| compound | space group | functional | remark | result |
|---|---|---|---|---|
| tetragonal SiGeO$_{4}$ | I-4 | GGA-PBEsol | - | photon energy at which the absorption coefficient reaches 10 μm⁻¹ 5.626 eV; reflectance at 589 nm 6.062 %; refractive index at a wavelength of 589 nm 1.653; Im(ñ) at 589 nm 0.000; refractive index at a wavelength of 193 nm 2.071 |
| rhombohedral CdZnCaSO$_{6}$ | R3 | GGA-PBEsol | doubtful: the cells may differ in a second way, such as a distortion that only some of them made, so their differences needn't come from the stated change | photon energy at which the absorption coefficient reaches 10 μm⁻¹ 4.018 eV |